formula & case & functional & result \\
\hline
the transition state of the gas-phase reaction WF6 + Si(NH2)(OSiH3)3 → W(NH2)F5 + SiF(OSiH3)3 & singlet path, step 1 of 2; second reactant: a molecular model of an amino group on oxide; surface modeled: silicon oxynitride & ωB97X-D3(BJ) & distance between the Si and F atoms that become bonded in the reaction 1.87 Å; Mayer bond order of the Si–F bond formed in the reaction 0.51 \\
the transition state of the gas-phase ligand exchange MoF5 + SiCl4 → MoClF4 + SiCl3F & doublet path & ωB97X-D3(BJ) & Si-F distance (forming bond) 1.78 Å; forming-bond Si-F Mayer BO 0.67 \\
encounter complex for gas-phase conversion of ZrF4 and SiH(CH3)3 into ZrHF3 and SiF(CH3)3 by ligand exchange & S = 0 & ωB97X-D3(BJ) & distance between the Si and F atoms that become bonded in the reaction 3.21 Å; Mayer bond order of the Si–F bond formed in the reaction 0.00 \\
vapor-phase conversion of RhH2F4 and SiH4 into RhH3F3 and SiH3F by exchange of ligands & - & ωB97X-D3(BJ) & newly formed Si–F bond distance in product 2 1.61 Å; BO_Mayer(Si–F) of the new bond in product 2 1.06; Hirshfeld charge on Si in the second product 0.43 e \\
transition state for the gas-phase ligand-exchange reaction SiF4 + AlI3 → SiF3I + AlFI2 & singlet pathway & ωB97X-D3(BJ) & distance between the Si and F atoms of the bond being broken 1.77 Å; Mayer bond order for the Si-F bond being cleaved 0.69; distance between the Al and I atoms of the bond being broken 2.55 Å; Mayer bond order for the Al-I bond being cleaved 0.81; Si-I distance (forming bond) 2.71 Å; forming-bond Si-I Mayer BO 0.68 \\
transition state for the gas-phase ligand-exchange reaction RuF5 + SiH(CH3)3 → RuHF4 + SiF(CH3)3 & quartet path & ωB97X-D3(BJ) & Si-F distance (forming bond) 2.12 Å; forming-bond Si-F Mayer BO 0.33 \\